{"compound": "Ba3SrZn2W2O12", "space_group": "R3m", "system": "at 300 K", "method": "DFT (r2SCAN)", "frequency at which the normalised accumulated lattice thermal conductivity reaches 50% [cm^-1]": 102, "frequency at which the normalised accumulated lattice thermal conductivity reaches 90% [cm^-1]": 403}
{"compound": "monoclinic barium magnesium disilicate (Ba2MgSi2O7)", "space_group": "C2/c, monoclinic", "system": "missing oxygen atom, site 8f at 0.2 0.16 0.77", "method": "hybrid DFT (HSE06)", "ε(2+/0) − Ev [eV]": 3.26, "Ec − ε(2+/0) [eV]": 2.99}
{"compound": "Mg3Pt4B3", "space_group": "I-43d", "method": "DFT (r2SCAN)", "Vzz(Pt) [×10²¹ V/m²]": 23.4, "Pt quadrupolar asymmetry parameter ηQ": 0.00}
{"compound": "GaGeSe", "space_group": "R-3m", "method": "r2SCAN + SOC", "remark": "The undoped crystal's own electrons and holes change the coefficient by 10 μV/K or more up to 10¹⁸ per cm³ at 900 K, and the second set's often at heavier doping and lower temperature too. Those values hang on the gap, and on giving electrons and holes the same relaxation time. r2SCAN usually makes a gap too narrow. HSE06 gives these bands a gap of 0.98 eV", "300 K intrinsic carrier concentration [per cm³]": 1.2e+13}
{"compound": "tetragonal intermetallic HfTiMoAu", "space_group": "P4mm, tetragonal", "system": "recoil-free γ-ray resonance absorption by gold-197", "method": "DFT (r2SCAN)", "nuclear quadrupole splitting of Au [mm/s]": -2.67, "Vzz(Au) [×10²¹ V/m²]": -25.2, "Au quadrupolar asymmetry parameter ηQ": 0.00}
{"compound": "cubic intermetallic La12Ir6In", "space_group": "Im-3, cubic", "method": "DFT (r2SCAN)", "La quadrupolar asymmetry parameter ηQ": 0.88, "Vzz(Ir) [×10²¹ V/m²]": 28.6, "Ir quadrupolar asymmetry parameter ηQ": 0.26}
{"compound": "rhombohedral BiScS3 (bismuth scandium sulfide)", "space_group": "R3c, rhombohedral", "system": "p-type transport", "method": "HSE06 + SOC", "(S²σ/τ)_max at room temperature [×10¹⁰ W/(m K² s)]": 14, "(S²σ/τ)_max at T = 600 K [×10¹⁰ W/(m K² s)]": 29, "(S²σ/τ)_max at T = 900 K [×10¹⁰ W/(m K² s)]": 45}
{"compound": "monoclinic Cu2HfSe3 (copper hafnium selenide)", "space_group": "C2/m, monoclinic", "system": "missing selenium atom, site 4i at 0.42 0 0.65", "method": "DD-RSH-CAM", "ε(2+/0) − Ev [eV]": 0.64, "Ec − ε(2+/0) [eV]": 0.82}
{"compound": "tetragonal SnZn2SiP4", "space_group": "I-4, tetragonal", "system": "gadolinium dopant on a zinc site, site 2c at 0 0.5 0.25, in the growth that favours it most", "method": "r2SCAN with HSE06 band edges", "formation energy with the Fermi level at midgap [eV]": 2.15}
{"compound": "tetragonal intermetallic MoCo2Zn", "space_group": "P4/mmm, tetragonal", "method": "DFT (r2SCAN)", "remark": "With all its spins parallel, the crystal lies 55 meV per spin above this order in r2SCAN, which is far less than in the model. So its spins don't follow the model, and none of these values can be relied on", "AFM–PM transition temperature TN [K]": 585, "mean-field critical temperature [K]": 805, "Curie-Weiss temperature θCW [K]": -638, "spin wave (SW) bandwidth WSW [meV]": 313, "maximum magnon propagation speed [km/s]": 81}
{"compound": "triclinic Fe3Al2Si3 (iron aluminum silicide)", "space_group": "P-1, triclinic", "method": "r2SCAN + SOC", "remark": "The undoped crystal's own electrons and holes change the coefficient by 10 μV/K or more up to 10¹⁹ per cm³ at 600 K and up to 10²⁰ at 900 K, and the second set's often at heavier doping and lower temperature too. Those values hang on the gap, and on giving electrons and holes the same relaxation time", "undoped Seebeck coefficient along the third-best conducting direction at room temperature [uV/K]": 114}
{"compound": "tetragonal InAu2Ag2MgSc2", "space_group": "P-4m2, tetragonal", "system": "recoil-free γ-ray resonance absorption by gold-197", "method": "DFT (r2SCAN)", "nuclear quadrupole splitting of Au [mm/s]": 0.19, "Vzz(Au) [×10²¹ V/m²]": 1.75, "Au quadrupolar asymmetry parameter ηQ": 0.54}
{"compound": "orthorhombic SrZn2O3 (strontium zinc oxide)", "space_group": "Immm, orthorhombic", "system": "cobalt dopant on a zinc site", "method": "r2SCAN with HSE06 band edges", "remark": "further charges may be stable", "ε(2+/1+) − Ev [eV]": 0.65}
{"compound": "triclinic PdO2F2", "space_group": "P-1, triclinic", "method": "r2SCAN+rVV10 and r2SCAN", "electron polaron mass [m_0]": 3.5, "polaron-renormalized hole effective mass [m_0]": 8.4}
{"compound": "triclinic C24H24N10O8Zn", "space_group": "P-1, triclinic", "method": "r2SCAN+rVV10 shifted to the HSE06 gap", "Abbe number": 11}
{"compound": "tetragonal Nb2IrSi2 (niobium iridium silicide)", "space_group": "P4/mbm, tetragonal", "method": "DFT (r2SCAN)", "Si quadrupolar asymmetry parameter ηQ": 0.36}